r2SCAN+rVV10 run on CO on NH2/OH/NH-terminated amorphous Si2N2O (1.7/3.4/3.4 groups per nm²), coverage 0.85 per nm², reacted: CH2NO (with NH2 from the surface, on Si) (remark: not checked against measurements; one small patch, and a learned potential made the glass; the surface is metastable, as it has a lower form; other products may be lower) finished: adsorption energy with surface reaction, referenced to the gas-phase molecule (exothermic negative) = -0.39 eV
ωB97M-V//r2SCAN+rVV10 run on amorphous SiO2 surface with an OH density of 4.1 nm⁻², reaction Ru(PhEt)(Et-chd) → Ru(PhEt)* + Et-chd (Ru(PhEt)(Et-chd) = (1-ethyl-1,4-cyclohexadiene)(ethylbenzene)ruthenium) at a full inhibitor layer of (dimethylamino)trimethylsilane (bound by SiMe3(NMe2) + H* → SiC3H9* + C2H7N; 2.8 per nm²), slab cell with a surface area of 1.45 nm² (remark: not checked against measurements; a higher saddle may lie on the way; crowded by its periodic images; from a constrained structure, not a true saddle; one patch of a glass that a learned potential made; the constraint may raise the top; the slab has a lower form; the top is only rough) finished: E_TS − E_IS, with the adsorbed state as initial state (IS) = 3.79 eV
rev-vdW-DF2 run on SiH3Cl on clean Rh(111), coverage 1.01 per nm², reacted: split into SiCl (on Rh) and 3 × H (on Rh), 3 Si-H bonds opened (remark: the same calculation in r2SCAN+rVV10 missed its lab check) finished: adsorption energy with surface reaction, referenced to the gas-phase molecule (exothermic negative) = -3.73 eV
r2SCAN+rVV10 run on Pca2₁ HfO2 with Sc on 6.25% and Nb on 6.25% of the cation sites, stress-free, single Hf28Sc2Nb2O64 special quasirandom structure, collective polarization reversal through the Pbcm intermediate with oxygen crossing the cation planes finished: average relative displacement of anions and cations on polarization reversal = 0.688 Å, path-averaged effective charge of an anion = -2.03 e
PBE0-D3(BJ) on r2SCAN+rVV10 geometries run on organosilicate glass (SiCOH) with two methyl groups to three Si (modelled as Si27C18O45H54), one CH4 molecule, at one cell's bottleneck, centred 1.98 Å from the nearest atom of the undisturbed glass, closest contact H to H 2.02 Å (remark: not checked against measurements; the glass is a bond-switching model; one of the path's saddles is unconfirmed, so the barrier may be too low) finished: permeation energy barrier ΔE_perm (top of the easiest pathway through the glass, with the free gas as zero) = 0.02 eV, energy barrier for diffusion along the easiest path through the glass (highest point minus lowest-energy site) = 0.30 eV
HISS run on silicon dangling bond with two O back-bonds and one Si back-bond near the SiO2/Si(110) interface, 1.4 Å into the amorphous SiO2 from interface 1, total charge 0, reaction: Si• + HF → Si-F + H (remark: one path at one site in one model; the released atom ends up bonded, not free; more than one step, with one saddle converged; not checked against measurements) finished: apparent activation energy relative to the separated neutral dangling bond and gas-phase HF = 0.31 eV
DFT (r2SCAN) run on amorphous Ga-Zn mixed oxide with a molar Ga-to-Zn ratio of 1:5, Zn atom (bonded to 3 O and 1 H; to 4 O without the defect; 1.75 Å from the defect) at an O vacancy holding two H (charge 0; as two H on metals; the missing O was bonded to 4 Zn; nearest metals Zn at 1.7 Å, Zn at 1.8 Å, Zn at 2.8 Å, Zn at 2.9 Å and Zn at 3.7 Å) (remark: such values missed their lab check; a learned potential made the glass) finished: C_Q (e²qQ/h) of ⁶⁷Zn = 16.9 MHz, electric-field-gradient (EFG) asymmetry η = 0.66
B3LYP-D4/C-PCM with no outer waters run on aqueous C3H5N2⁺, singlet, protonated at ring N ×2; ligand, in any protonation state: pyrazole finished: N-H bond distance (most positive H) = 1.022 Å, zero-point vibrational energy = 220.8 kJ mol⁻¹
optB88-vdW//r2SCAN+rVV10 run on amorphous HfO2 with 6.7 OH per nm², (cyclopentadienyl)tris(dimethylamido)hafnium adsorbed on a full inhibitor layer of pivalic acid (bound by tBuCOOH + OH* → C5H9O2* + H2O; 3.3 per nm²), less one molecule per cell,, 1.19 nm² cell (remark: not checked against measurements; one patch of a glass that a learned potential made) finished: molecular adsorption energy, E(surface + molecule) − E(surface) − E(molecule) = -1.41 eV
HSE06 + Boltzmann transport with a constant relaxation time run on La2Ru3Ge5 [Ibam, orthorhombic], r2SCAN cell and atomic positions, with b > a > c (remark: the same calculation in r2SCAN missed its lab check on Hall coefficients for a constant mean free path; so anisotropic that a polycrystal's value can lie far from the mean) finished: normal Hall coefficient at 295 K (low field along a, negative for n-type conduction) = 16.0 ×10⁻¹⁰ m³/C, normal Hall coefficient at 295 K (low field along b, negative for n-type conduction) = 42.0 ×10⁻¹⁰ m³/C, ordinary Hall coefficient R_0 in the low-field limit (T = 295 K, H ∥ c, negative for electrons) = -5.96 ×10⁻¹⁰ m³/C, orientationally averaged weak-field ordinary Hall coefficient at 295 K = 17.4 ×10⁻¹⁰ m³/C
a collision-limit estimate on r2SCAN-D4//PBE0-D3(BJ) run on gas-phase reaction GeH3(NMe2) → GeH2(NMe2) + H (remark: not checked against measurements) finished: maximum possible log10 k∞ at 200 °C, k∞ in s⁻¹ = -17.8, maximum possible log10 k∞ at 300 °C, k∞ in s⁻¹ = -11.8, maximum possible log10 k∞ at 400 °C, k∞ in s⁻¹ = -7.5
r2SCAN + harmonic transition-state theory run on regular O atom near the a-HfO2/a-InGa3Zn2O8 interface, 0.9 Å into the amorphous HfO2 from interface 2, total charge +1, reaction: O-H → H on another O, sought towards the channel's middle (remark: one path at one site in one model; the reactants have a lower arrangement; only H's modes are counted; no tunnelling; not checked against measurements) finished: KIE (k_H/k_D) of the forward reaction at 125 °C = 3.7, KIE (k_H/k_D) of the forward reaction at 400 °C = 2.4